Simulation summary

Formula  Symmetry  Functional  Density-of-states mass of the electrons [mₑ]  Electron mass in the lightest direction [mₑ]  Electron mass in the heaviest direction [mₑ]  Electrons' distance to the next band at their edge [eV]  Density-of-states mass of the holes [mₑ]  Hole mass in the lightest direction [mₑ]
monoclinic CaMn<sub>2</sub>AsP  #11  r2SCAN+rVV10  1.19  0.90  1.76  0.15  0.72  0.34